With r2SCAN, we obtain for a +2 charged peroxide defect (self-trapped holes) in amorphous indium gallium zinc oxide (In:Ga:Zn = 4:2:3) (charge +2, as a peroxide ion, with O bonded to Ga at 1.99 Å, In at 2.34 Å, In at 2.40 Å, and O bonded to Zn at 2.01 Å, In at 2.21 Å) (remark: a learned potential made the glass; the holes would rather be in the valence band) a d(O–O) of 1.496 Å, a highest harmonic wavenumber of the defect with the host atoms frozen of 827 cm^-1 and an average net Bader charge on that O of -0.71 e.

Calculations on interstitial molecular O2 in amorphous In-Ga-Zn-O with In:Ga:Zn of 1:1:2 (charge -1, as a superoxide ion, with O bonded to In at 2.26 Å, and O bonded to Zn at 2.13 Å, Zn at 2.48 Å) with r2SCAN (remark: a learned potential made the glass) yield a d(O–O) of 1.318 Å, a highest harmonic wavenumber of the defect with the host atoms frozen of 1204 cm^-1 and an average net Bader charge on that O of -0.39 e.

Calculations on interstitial molecular O2 in amorphous indium gallium oxide (In:Ga = 2:1) (charge state 0, triplet O2, neither O atom bonded to a metal) with r2SCAN (remark: a learned potential made the glass) yield a d(O–O) of 1.209 Å, a highest harmonic wavenumber of the defect with the host atoms frozen of 1536 cm^-1 and an average net Bader charge on that O of -0.07 e.

With r2SCAN, we obtain for interstitial molecular O2 in amorphous In-Ga-Zn-O with In:Ga:Zn of 5:1:3 (charge -2, as a peroxide ion, with O bonded to In at 2.21 Å, In at 2.48 Å, and O bonded to Zn at 2.12 Å, Zn at 2.12 Å, In at 2.37 Å) (remark: a learned potential made the glass) a d(O–O) of 1.482 Å, a highest harmonic wavenumber of the defect with the host atoms frozen of 852 cm^-1 and an average net Bader charge on that O of -0.71 e.

With r2SCAN, we obtain for interstitial oxygen in amorphous indium gallium zinc oxide (In:Ga:Zn = 2:1:1) (charge 0, as a peroxide ion, with O bonded to In at 2.25 Å, In at 2.30 Å, In at 2.63 Å, and O bonded to In at 2.18 Å, In at 2.29 Å, In at 2.30 Å) (remark: a learned potential made the glass) a d(O–O) of 1.489 Å, a highest harmonic wavenumber of the defect with the host atoms frozen of 866 cm^-1 and an average net Bader charge on that O of -0.72 e.

With r2SCAN, we obtain for a peroxy linkage formed by self-trapped holes (charge state +2) in an amorphous oxide of In and Zn in the atomic ratio 2:1 (charge +2, as a peroxide ion, with O bonded to In at 2.18 Å, In at 2.30 Å, In at 2.48 Å, and O bonded to In at 2.25 Å, In at 2.29 Å) (remark: a learned potential made the glass; the holes would rather be in the valence band) a d(O–O) of 1.494 Å, a highest harmonic wavenumber of the defect with the host atoms frozen of 827 cm^-1 and an average net Bader charge on that O of -0.71 e.

Calculations on molecular O2 at an interstitial site in a-InGaZnO4 generated with a cooling rate of 270 K/ps (charge -2, as a peroxide ion, with O bonded to Zn at 1.99 Å, Zn at 2.01 Å, and O bonded to In at 2.10 Å, In at 2.22 Å) with r2SCAN (remark: a learned potential made the glass) yield a d(O–O) of 1.484 Å, a highest harmonic wavenumber of the defect with the host atoms frozen of 854 cm^-1 and an average net Bader charge on that O of -0.70 e.

Calculations on an interstitial O2 molecule in amorphous In-Zn oxide (In:Zn = 5:1) (charge 0, as a triplet O2 molecule, with O bonded to no metal, and O bonded to no metal) with r2SCAN (remark: a learned potential made the glass) yield a d(O–O) of 1.210 Å, a highest harmonic wavenumber of the defect with the host atoms frozen of 1543 cm^-1 and an average net Bader charge on that O of -0.07 e.